Calculated properties

Calculations on the CuAl/InGaP2(001) contact with r2SCAN with HSE06 band edges (remark: this method failed its lab check) yield a Schottky barrier to the conduction band of 0.66 eV and a Schottky barrier to the valence band of 1.08 eV. Calculations on R-3m B13C2(01-12) on I-42d MgGeP2(100) with r2SCAN+rVV10 with HSE06 band edges (remark: this method failed a lab check: a barrier's change between two metals on one substrate) yield a Schottky barrier to the conduction band of 1.48 eV and a Schottky barrier to the valence band of 0.61 eV. As measured, W on ZnO has a Schottky barrier for electrons of 0.49 eV ((0001) face, UV ozone cleaned, air exposed; ideality factor 3.2, I-V). Calculations on W on ZnO(10-10) with r2SCAN with HSE06 band edges (remark: this method failed its lab check) yield a Schottky barrier to the conduction band of 0.07 eV and a Schottky barrier to the valence band of 2.43 eV. Calculations on Pm-3m YZn(100) on P43212 ZnP2(001) with r2SCAN+rVV10 with HSE06 band edges (remark: this method failed a lab check: a barrier's change between two metals on one substrate) yield a Schottky barrier to the conduction band of 0.49 eV and a Schottky barrier to the valence band of 1.63 eV. With r2SCAN with HSE06 band edges, we obtain for the HfSi/SiGe(001) contact a Schottky barrier to the conduction band of 0.62 eV and a Schottky barrier to the valence band of 0.42 eV. Calculations on the I4/mcm Mo5Si3(110)/I-42d CdSnAs2(110) contact with r2SCAN+rVV10 with HSE06 band edges (remark: this method failed a lab check: a barrier's change between two metals on one substrate) yield a Schottky barrier to the conduction band of -0.50 eV and a Schottky barrier to the valence band of 0.70 eV. With r2SCAN+rVV10 with HSE06 band edges, we obtain for P63/mcm Nb5N6(10-12) on Pnma Ca2GeO4(100) (remark: this method failed a lab check: a barrier's change between two metals on one substrate) a Schottky barrier to the conduction band of 0.46 eV and a Schottky barrier to the valence band of 5.00 eV. With r2SCAN+rVV10 with HSE06 band edges, we obtain for the R-3c Zr3O(0001)/P-3m1 Ba5Nb4O15(0001) contact (remark: this method failed a lab check: a barrier's change between two metals on one substrate) a Schottky barrier to the conduction band of 0.27 eV and a Schottky barrier to the valence band of 3.83 eV. With r2SCAN+rVV10 with HSE06 band edges, we obtain for the Fm-3m Co2FeGa(110)/I-42d MgSiAs2(101) contact (remark: this method failed a lab check: a barrier's change between two metals on one substrate) a Schottky barrier to the conduction band of 1.09 eV and a Schottky barrier to the valence band of 0.67 eV. In the lab, Pt on MoS2 shows a Schottky barrier for electrons of 0.23 eV (Arrhenius). With r2SCAN+rVV10 with HSE06 band edges, we obtain for the Fm-3m Pt(111)/R3m MoS2(0001) contact (remark: this method failed a lab check: a barrier's change between two metals on one substrate) a Schottky barrier to the conduction band of 0.80 eV and a Schottky barrier to the valence band of 0.62 eV. Calculations on the Pt3Pb/Ge(001) contact with r2SCAN with HSE06 band edges (remark: this method failed its lab check) yield a Schottky barrier to the conduction band of 0.65 eV and a Schottky barrier to the valence band of 0.01 eV. Calculations on the Ca/AlGaN2(000-1) contact with r2SCAN with HSE06 band edges (remark: this method failed its lab check) yield a Schottky barrier to the conduction band of 1.66 eV and a Schottky barrier to the valence band of 2.53 eV.